Calculated properties

crystal	system	method	remark	log10 of the net rate per site in s⁻¹, ignoring competing reactions (150 °C)	log10 of the net rate per site in s⁻¹, ignoring competing reactions (250 °C)	log10 of the net rate per site in s⁻¹, ignoring competing reactions (350 °C)	log10 of the net rate per site in s⁻¹, ignoring competing reactions (450 °C)
amorphous HfO2 carrying chemisorbed O-Co(C5H5)* (from CoCp2 + O-H*, CpH eliminated), 6.7 OH per nm²	reaction Co(C5H5)* + H2 → CoH(C5H5)* + H* (with that H on an atom that held the fragment), lateral cell area 1.19 nm², under 10 Pa of gas	transition-state theory on rev-vdW-DF2//r2SCAN+rVV10	not checked against measurements; one patch of a glass that a learned potential made; the precursor's own reaction is doubtful; the product can fall back, so it assumes a further step that takes 1 s; the reference surface relaxed to a lower form; with estimated vibrations	-16.3	-15.4	-14.8	-14.4